Computed values

HSE06 on r2SCAN geometries gives an O atom (bonded to 1 Ga and 2 Zn at 1.83 to 2.02 Å) in am-InGaZnO4 (defect-free, quenched sample 8) (remark: such values missed their lab check; a learned potential made the glass) a ¹⁷O quadrupole coupling C_Q (eQV_zz/h) of 5.39 MHz.